Crystal & Space group & lab value & Functional & E_f [eV/atom] \\
\hline
ZrPd5In4 & P4/mmm & - & DFT (r2SCAN) & -0.59 \\
CeLu3Ru3 & R3m & - & DFT (r2SCAN) & -0.50 \\
C6N3S2F4 & C2/c & - & r²SCAN+rVV10 & -0.38 \\
siliceous ferrierite (SiO2) & Immm & SiO2 (cristobalite): formation enthalpy = -909.5 kJ/mol, or -3.142 eV/atom (298 K, marked uncertain) & DFT (r2SCAN) & -3.00 \\
ordered ScHf0.25Zr0.75 & Pmn2_1 & - & DFT (r2SCAN) & 0.01 \\
Li2CaPuF8 & I-4 & - & r²SCAN+U & -3.77 \\
C5H10ErNO8 & P2_1 & - & r²SCAN+rVV10 & -1.10 \\
AgBiSnSe3 & P2_1/m & - & r²SCAN+rVV10 & -0.31 \\
Ca2ZnAl7 & P4mm & - & DFT (r2SCAN) & -0.27 \\
YIr2GaSi & P4/nmm & - & DFT (r2SCAN) & -1.04 \\
Sr2NiO3Cl & P4/nmm & - & r²SCAN+U & -2.34 \\
US2Cl2 & C2/m & - & r²SCAN+rVV10 & -1.67 \\
C13H5ClO9Ru3 & P-1 & - & r²SCAN+rVV10 & -0.48 \\
Ba2AgAu4In3 & P-4m2 & - & DFT (r2SCAN) & -0.58 \\
Rb2BaPuF8 & I-4m2 & - & DFT (r2SCAN) & -3.72 \\
Mg2HfPd3 & Cmmm & - & DFT (r2SCAN) & -0.70 \\
Ta4BS5 & C2/m & - & DFT (r2SCAN) & -1.15 \\
SnSb2O3Br2 & P2_1/m & - & r²SCAN+rVV10 & -1.19 \\
Cu2NiAl & P4/mmm & - & DFT (r2SCAN) & -0.29 \\
LaCu2GaSi & I4mm & - & DFT (r2SCAN) & -0.56 \\
RbCuF4 & P2_1/c & - & DFT (r2SCAN) & -2.16 \\
Pd4AuAs & C2/m & - & DFT (r2SCAN) & -0.24 \\
Rh3Zn2Ge & Cmmm & - & DFT (r2SCAN) & -0.56 \\
K2PdC2 & P-3m1 & - & DFT (r2SCAN) & -0.06 \\
Ti4AuGaN2 & P-6m2 & - & DFT (r2SCAN) & -1.27 \\
MgVO(PO4) & P-1 & - & r²SCAN+U & -2.73 \\
YRhB4 & Pbam & - & DFT (r2SCAN) & -0.67 \\
MgAg2Zn2 & P4/mbm & - & DFT (r2SCAN) & -0.07 \\
C15H14O6 & P21 & - & r²SCAN+rVV10 & -0.25 \\
CuMnIn2Se4 & I-42m & - & r²SCAN+rVV10 & -0.54 \\
SrPt3Si & C2/m & - & DFT (r2SCAN) & -0.87 \\
PdAg2Zn4 & P2/m & - & DFT (r2SCAN) & -0.13 \\